Computed values

At the r2SCAN level, orthorhombic HfGeO4 in Cmmm (ε_biax = +3% in the (001) plane, all other strains zero) (remark: without LO-TO splitting) shows a top zone-centre optical mode of 751 1/cm.